DFT results

* GaAlSb2 (P-4m2): an optimally tuned hybrid with spin-orbit coupling calculated Eg 1.23 eV
* Ti2Re (No. 164): r²SCAN calculated Eg 0.00 eV
* BaLa2ZnTeSe4 (No. 140): r2SCAN+rVV10 calculated Eg 0.94 eV
* Y2Ge3O9 (No. 176): HSE06 calculated Eg 5.36 eV
* CuAlCOCl4 (No. 2): HSE06 calculated Eg 5.50 eV
* Sr12AuTa7O32 (No. 1): HSE06 calculated Eg 3.52 eV
* LiMgTiTaO6 (No. 146): HSE06 calculated Eg 5.23 eV
* Ra2Ba2CuAsS3 (No. 194): HSE06 calculated Eg 1.20 eV
* MgCd4Se5 (No. 82): HSEsol calculated Eg 1.83 eV
* Ga2P2HCl (No. 31): HSE06 calculated Eg 2.84 eV
* GaAl3P4 (No. 31): HSE06 calculated Eg 2.31 eV
* Cs2LiAlAs2 (No. 64): HSE06 calculated Eg 1.92 eV
* CaH4P2O8 (monocalcium phosphate) (No. 2): HSE06 calculated Eg 7.72 eV
* Cu2WTe4 (No. 121): HSE06 calculated Eg 1.02 eV
* Mg2NiIr5B2 (P4/mbm): r²SCAN calculated Eg 0.00 eV
* Pd4Zn3Al (P4/mmm): r²SCAN calculated Eg 0.00 eV
* BiV4O8(AsO4)3 (No. 81): HSE06 calculated Eg 2.62 eV
* CuAu4Sb4P8F47 (P1): HSE06+D3 calculated Eg 3.37 eV
* AgCdInSe3 (No. 8): HSE06 calculated Eg 0.74 eV
* Ba2Sr3CaSi2O10 (Cmcm): HSE06 calculated Eg 5.43 eV
* MgInSbTe (No. 31): r2SCAN+rVV10 calculated Eg 1.23 eV
* Zn3Sb2As2O6F6 (No. 42): G0W0 with spin-orbit coupling calculated Eg 6.08 eV
* CsAlS2 (No. 15): HSE06 calculated Eg 4.53 eV
* anti-Ruddlesden–Popper Ca4Bi2O: HSE06 with spin-orbit coupling calculated Eg 0.88 eV
* NaMnW2O8 (P-1): HSE06 calculated Eg 2.79 eV
* Cs4TaV2PN8 (No. 122): DD-r2SCANH with spin-orbit coupling calculated Eg 2.20 eV
* CuCdScS3 (No. 160): DD-r2SCANH with spin-orbit coupling calculated Eg 1.90 eV
* LiMg7Hg23BS32 (Cm): HSEsol calculated Eg 1.34 eV
* SrSi7N10 (No. 7): HSE06 calculated Eg 5.33 eV
* Pd5AgSe (No. 123): r²SCAN calculated Eg 0.00 eV
* Li2CuSb (No. 216): HSE06 calculated Eg 0.94 eV
* Sr6Cd2As2S5 (No. 166): an optimally tuned hybrid with spin-orbit coupling calculated Eg 1.93 eV